Simulation summary

Compound & Case & Theory & Remark & Result \\
\hline
Ge(100)(2×1) with two H atoms per dimer (one on each Ge) & etch step (*Ge)Ge(OH)3 + HF(g) → *GeH + GeF(OH)3(g) (HF breaking the last Ge-Ge back bond; once the site has reacted with 2 H2O), lateral cell size: 1.28 nm² & r2SCAN+rVV10 & may include the relief of strain in an etched pit & Δμ$_{⊥}$ per cell (outward positive, post-step minus pre-step surface, any gas product gone) -0.03 e Å \\
bare, siloxane-bridged (0001) surface of α-quartz SiO$_{2}$ & reaction NH3 → NH2* + H* (dissociative adsorption), computational cell spanning 1.44 nm^2 & r2SCAN+rVV10 & another bond may react more easily; may be largely strain & change in the supercell dipole normal to the surface (positive outward), products adsorbed vs. before the step 0.32 e Å \\
β-Si3N4(0001) with 6.0 NH2 and 6.0 NH per nm² & reaction N-SiI3* + NH3 → N-SiI2(NH2)* + HI (co-reactant's ligand exchange; following N-H* + SiI4 → N-SiI3* + HI; the grafted Si is bonded to one NH of the surface), 1.50 nm² cell & r2SCAN+rVV10 & - & outward dipole of the supercell after the reaction and removal of any gaseous by-product, minus that of the pre-reaction surface -0.02 e Å \\
(110) face of GaAs with no preadsorbed species & etch step (*AsH)(*F)GaF2 → the surface without it + GaF3(g) (GaF3 leaving; once the site has reacted with 3 HF), lateral cell size: 1.35 nm² & r2SCAN+rVV10 & it's only for a move to another site; the saddle may be that of another motion & dipole change Δμ per cell along the outward surface normal (TS minus starting surface) -0.08 e Å \\
slab of Si(110) whose top-layer atoms are each capped with one H & etch step (*Si)(*SiH)2SiH + H2O(g) → (*SiH)2SiH(OH) + *SiH (H2O breaking the Si-Si back bond), lateral cell size: 1.25 nm² & r2SCAN+rVV10 & the product has a lower form & Δμ$_{⊥}$ per cell (initial surface → adsorbed products, outward positive) -0.06 e Å \\
unpassivated Si$_{0.5}$Ge$_{0.5}$(100), p(2×2) buckled-dimer reconstruction & etch step (*Ge)2(*SiF)GeF → (*Ge)2GeF2 + *Si (F moving from its neighbour; once the site has reacted with 1 F2), lateral cell size: 1.22 nm² & r2SCAN+rVV10 & one random arrangement of the alloy & dipole change Δμ per cell along the outward surface normal (TS minus starting surface) -0.04 e Å; Hirshfeld charge at the saddle point on the Si atom taking part in the reaction 0.13 e; Hirshfeld charge at the saddle point on the Ge atom taking part in the reaction 0.25 e; Hirshfeld charge at the saddle point on the F atom taking part in the reaction -0.26 e; Δμ$_{⊥}$ per cell (initial surface → adsorbed products, outward positive) -0.06 e Å \\